Computed values

PBEsol run on BaRhGeSi2 [I4mm] (remark: without LO-TO splitting) finished: top zone-centre optical mode = 320 cm^-1
SOGGA run on monoclinic Zn2HgSe2Te [Cm], +2.25% shear strain between [100] and [010] (remark: without LO-TO splitting) finished: top zone-centre optical mode = 212 cm^-1